Simulation summary

wurtzite Al₀.₆₇Sc₀.₃₃N(0001) thin-film capacitor with its top and bottom Pt(111) electrodes shorted together, 8 cation planes thick, ordered alloy with zigzag chains of the rarer cation, fcc Pt strained to fit the film, single domain, with 1/3 F added for each outermost cation at its top interface, polarized toward the top interface
functional: TASK on r2SCAN+rVV10 geometries
remark: not checked against measurements
Φ_n(top interface) − Φ_n(stoichiometric top interface): -1.42 eV

short-circuited Pt(111)/Hf₀.₅Zr₀.₅O₂(111)/Pt(111) capacitor with the film in the ferroelectric Pca2_1 phase, 6 cation planes thick, ordered alloy, fcc Pt strained to fit the film, abrupt single-domain model, polarization counted from cubic fluorite, with Y in place of all the outermost cations and 1/2 O removed for each outermost cation at its top interface, polarized toward the top interface
functional: RPBE on r2SCAN+rVV10 geometries
remark: not checked against measurements; an electrode reconstructed; an electrode reconstructed in the reference capacitor
Φ_n(top interface) − Φ_n(stoichiometric top interface): 0.31 eV

short-circuited TiN(111)/Hf₀.₅Zr₀.₅O₂(001)/TiN(111) capacitor with a polar Pca2_1 film and Ti-terminated electrodes, 8 cation planes thick, ordered alloy, rock-salt TiN strained to fit the film, single domain, polarization counted from cubic fluorite, with Ga in place of all the outermost cations and 1/2 O removed for each outermost cation at its top interface, polarized away from the top interface
functional: PBEsol on r2SCAN+rVV10 geometries
remark: not checked against measurements; an interface reacted; the film became distorted at an interface; the reference film became distorted at an interface
Φ_n(top interface) − Φ_n(stoichiometric top interface): 1.15 eV

short-circuited Ru(0001)/HfO₂(111)/Ru(0001) capacitor with a polar Pca2_1 film, 6 cation planes thick, hcp Ru strained to fit the film, abrupt single-domain model, polarization counted from cubic fluorite, with 1/2 O removed and 1/2 F added for each outermost cation at its top interface, polarized toward the top interface
functional: PBEsol on r2SCAN+rVV10 geometries
remark: not checked against measurements
Φ_n(top interface) − Φ_n(stoichiometric top interface): -0.10 eV

short-circuited Rh(111)/Hf₀.₅Zr₀.₅O₂(111)/Rh(111) capacitor with the film in the ferroelectric Pca2_1 phase, 6 cation planes thick, ordered alloy, fcc Rh strained to fit the film, abrupt single-domain model, polarization counted from cubic fluorite, with 1/2 H added for each outermost cation at its top interface, polarized toward the top interface
functional: RPBE on r2SCAN+rVV10 geometries
remark: not checked against measurements
Φ_n(top interface) − Φ_n(stoichiometric top interface): 0.01 eV

a shorted capacitor of polar (Pca21) ZrO2 (111) between Ru(0001) electrodes, 6 cation planes thick, hcp Ru strained to fit the film, abrupt single-domain model, polarization counted from cubic fluorite, with 1/2 H added for each outermost cation at its top interface, polarized away from the top interface
functional: LDA on r2SCAN+rVV10 geometries
remark: not checked against measurements
Φ_n(top interface) − Φ_n(stoichiometric top interface): 0.05 eV

wurtzite AlN(0001) thin-film capacitor with its top and bottom Pt(111) electrodes shorted together, 8 cation planes thick, fcc Pt strained to fit the film, abrupt single-domain model, with 1/3 N removed and 1/3 O added for each outermost cation at its top interface, polarized away from the top interface
functional: PBEsol on r2SCAN+rVV10 geometries
remark: not checked against measurements; an electrode reconstructed; an electrode reconstructed in the reference capacitor
Φ_n(top interface) − Φ_n(stoichiometric top interface): -0.10 eV

short-circuited Ir(111)/Hf₀.₅Zr₀.₅O₂(111)/Ir(111) capacitor with the film in the ferroelectric Pca2_1 phase, 6 cation planes thick, ordered alloy, fcc Ir strained to fit the film, abrupt single-domain model, polarization counted from cubic fluorite, with 1/2 O added and 1/2 H added for each outermost cation at its top interface, polarized away from the top interface
functional: r2SCAN+rVV10
remark: not checked against measurements
Φ_n(top interface) − Φ_n(stoichiometric top interface): 0.45 eV

short-circuited W(110)/ZrO₂(001)/W(110) capacitor with a polar Pca2_1 film, 8 cation planes thick, bcc W strained to fit the film, abrupt single-domain model, polarization counted from cubic fluorite, with 1/2 O added for each outermost cation at its top interface, polarized toward the top interface
functional: TASK on r2SCAN+rVV10 geometries
remark: not checked against measurements
Φ_n(top interface) − Φ_n(stoichiometric top interface): -0.71 eV

short-circuited W(110)/HfO₂(001)/W(110) capacitor with a polar Pca2_1 film, 8 cation planes thick, bcc W strained to fit the film, abrupt single-domain model, polarization counted from cubic fluorite, with 1/2 H added for each outermost cation at its top interface, polarized away from the top interface
functional: RPBE on r2SCAN+rVV10 geometries
remark: not checked against measurements
Φ_n(top interface) − Φ_n(stoichiometric top interface): 0.14 eV

slab of Pca2_1 Hf₀.₅Zr₀.₅O₂(001) in contact on both sides with the Si face of short-circuited CoSi₂(001) electrodes, 8 cation planes thick, ordered alloy, fluorite-type CoSi2 strained to fit the film, abrupt single-domain model, polarization counted from cubic fluorite, with 1/2 O removed for each outermost cation at its top interface, polarized toward the top interface
functional: LDA on r2SCAN+rVV10 geometries
remark: not checked against measurements; the electrode is strained by up to 5.1%
Φ_n(top interface) − Φ_n(stoichiometric top interface): -0.16 eV

wurtzite Al₀.₆₇Sc₀.₃₃N(0001) thin-film capacitor with its top and bottom Mo(110) electrodes shorted together, 8 cation planes thick, ordered alloy with zigzag chains of the rarer cation, bcc Mo strained to fit the film, single domain, with Si in place of all the outermost cations at its top interface, polarized toward the top interface
functional: RPBE on r2SCAN+rVV10 geometries
remark: not checked against measurements
Φ_n(top interface) − Φ_n(stoichiometric top interface): 0.56 eV

a shorted capacitor of polar (Pca21) Hf0.5Zr0.5O2 (001) between W(110) electrodes, 8 cation planes thick, ordered alloy, bcc W strained to fit the film, abrupt single-domain model, polarization counted from cubic fluorite, with Zr in place of all the outermost cations at its top interface, polarized away from the top interface
functional: PBEsol on r2SCAN+rVV10 geometries
remark: not checked against measurements
Φ_n(top interface) − Φ_n(stoichiometric top interface): 0.05 eV

short-circuited TiN(111)/HfO₂(001)/TiN(111) capacitor with a polar Pca2_1 film and Ti-terminated electrodes, 8 cation planes thick, rock-salt TiN strained to fit the film, abrupt single-domain model, polarization counted from cubic fluorite, with 1/2 O removed and 1/2 F added for each outermost cation at its top interface, polarized toward the top interface
functional: LDA on r2SCAN+rVV10 geometries
remark: not checked against measurements
Φ_n(top interface) − Φ_n(stoichiometric top interface): -0.25 eV

short-circuited TaN(111)/Hf₀.₅Zr₀.₅O₂(001)/TaN(111) capacitor with a polar Pca2_1 film and Ta-terminated electrodes, 8 cation planes thick, ordered alloy, rock-salt TaN strained to fit the film, abrupt single-domain model, polarization counted from cubic fluorite, with 1/2 O removed and 1/2 N added for each outermost cation at its top interface, polarized toward the top interface
functional: RPBE on r2SCAN+rVV10 geometries
remark: not checked against measurements; an electrode reconstructed; a band edge is near the Fermi level in r2SCAN+rVV10, so carriers may spill into the film; electrons in the film probably pin an interface's barrier; an electrode reconstructed in the reference capacitor
Φ_n(top interface) − Φ_n(stoichiometric top interface): -1.51 eV